Calculated properties

Ga1 Li1 Mg2 S4 in I-42m, #121 | GGA-PBEsol | volume 21.2 Å³/atom